DFT results

Calculations on the band of the O-H stretch of hydrogen-bonded OH bonded to Si (one mode per cell) at the reacting site after the step O-H* + HfCp(NMe2)3 → O-Hf(NMe2)3* + CpH on α-cristobalite SiO2(101) with 4.9 single silanols per nm² (1.6 nm² cell) with rev-vdW-DF2 (remark: not checked against measurements; the product may have lower forms) yield an infrared intensity per cell for polarization perpendicular to the surface of 730 km/mol.